zinc-blende SiGe in F-43m, P on Ge's site next to interstitial F, an ordered alloy, charge 0, C3v symmetry | RPBE at r²SCAN's lattice | bond length r(F–Si) at the defect centre (64-site cell, one-point Brillouin-zone sampling): 1.832 Å | mean P–Si distance over 3 neighbors of the defect P atom in a 64-site cell with one k-point: 2.343 Å